1. MgNi₂In₃Sn₂ intermetallic in #38, NSP calculation: DFT (r2SCAN) shear modulus G 30 GPa, Young's modulus 79 GPa
2. nickel zirconium sulfide (Ni₂ZrS₄) in #88: DFT (r2SCAN) shear modulus G 43 GPa, Young's modulus 115 GPa
3. gadolinium palladium germanide (GdPdGe₂) in #63: DFT (r2SCAN) shear modulus G 27.3 GPa, Young's modulus 75 GPa
4. LuAuSn intermetallic in #216: r2SCAN+rVV10 shear modulus G 51 GPa, Young's modulus 132 GPa
5. NiB in I41/amd: DFT (PBE) shear modulus G 103 GPa, Young's modulus 273 GPa
6. europium zinc silicide (Eu₂ZnSi₃) in #191: DFT (r2SCAN) shear modulus G 55.3 GPa, Young's modulus 131 GPa
7. lutetium actinium tungsten oxide (LuAc₂WO₆) in #14: r2SCAN+U shear modulus G 66.9 GPa, Young's modulus 176 GPa
8. LiAlGeO4 in Imma: DFT (r2SCAN) shear modulus G 116.3 GPa, Young's modulus 290 GPa